Calculated properties

Q: What does RPA@r2SCAN give for tetragonal OsPdSc₂ (space group P4/mmm, No. 123)?
A: The enthalpy of formation is -0.7 eV atom⁻¹.

Task: estimate the r2SCAN result for tetragonal CaO₆Pb₂Ti (space group P4mm, No. 99).
Answer: enthalpy of formation -2.2 eV atom⁻¹

Q: What does r2SCAN+rVV10 give for Ba2CuO2Cl2 (space group I4/mmm)?
A: The enthalpy of formation is -2.4 eV atom⁻¹.

Q: What does HSE06+D3(BJ) give for tetragonal GaIn₂STe₂ (space group P4mm, No. 99) (remark: doubtful: it includes the strain energy of another functional's geometry)?
A: The enthalpy of formation is -0.1 eV atom⁻¹.

Q: What does r2SCAN+D3(BJ) give for rhombohedral MoS₃SeW (space group R3m, No. 160) (remark: doubtful: it includes the strain energy of another functional's geometry)?
A: The enthalpy of formation is -0.9 eV atom⁻¹.

Task: estimate the r2SCAN+D3(BJ)-ATM result for monoclinic SSe₃Sn₂ (space group Cm, No. 8) (ordering with Cm symmetry, 46% of pairs unlike).
Answer: enthalpy of formation -0.4 eV atom⁻¹

Task: estimate the r2SCAN result for tetragonal AgCu₂Zn (space group P4/mmm, No. 123).
Answer: enthalpy of formation 0.0 eV atom⁻¹

Q: What does r2SCAN give for RbNaRhF6 (space group P312)?
A: The enthalpy of formation is -2.4 eV atom⁻¹.

Task: estimate the RPA@r2SCAN result for KBaHgBi (space group F-43m).
Answer: enthalpy of formation -0.7 eV atom⁻¹

Task: estimate the r2SCAN result for Np2Pt2Sn (space group P4/mbm) (remark: doubtful: it includes the strain energy of another functional's geometry).
Answer: enthalpy of formation -0.9 eV atom⁻¹

Task: estimate the r2SCAN result for MnVO4 (space group Pmc21).
Answer: enthalpy of formation -2.3 eV atom⁻¹

Measurements on WC (α, P-6m2) find a formation enthalpy of -9.67 kcal/mol (298.15 K).
Task: estimate the SCAN result for hexagonal WC (tungsten carbide) (space group P6₃/mmc, No. 194).
Answer: enthalpy of formation 0.1 eV atom⁻¹

Q: What does MACE-MPA-0 (machine-learned potential) give for AuCu2InSn4 (space group P-3m1)?
A: The enthalpy of formation is 0.0 eV atom⁻¹.

Q: What does PET-OMat-S (machine-learned potential) give for MnFe6Pd (space group Pmm2)?
A: The enthalpy of formation is 0.1 eV atom⁻¹.

Task: estimate the r2SCAN result for tetragonal Co₅Mn₂Pt (space group P4mm, No. 99) (remark: doubtful: it relaxed to a cell whose proportions differ from the given one's by over 8%).
Answer: enthalpy of formation -0.2 eV atom⁻¹

Task: estimate the LDA result for monoclinic Pb₄Te₅Zn (space group C2/m, No. 12) (remark: doubtful: it includes the strain energy of another functional's geometry).
Answer: enthalpy of formation -0.3 eV atom⁻¹